Simulation summary

## NbK4O4 in No. 114
DFT-r2SCAN results
volume: 25 Å³/atom